Simulation summary

Calculations on the complex formed by a C dopant on an O site and a Ga dopant on a Hf site in ordered Hf0.5Zr0.5O2 (Pc, monoclinic) (polar orthorhombic phase, Hf and Zr in alternate (001) planes, charge +3, at a 3-fold site of O, C1 symmetry) with RPBE at r2SCAN's lattice (remark: the structure may be metastable in r2SCAN) yield an average C–O bond length over 3 bonds to the defect C of 1.430 Å.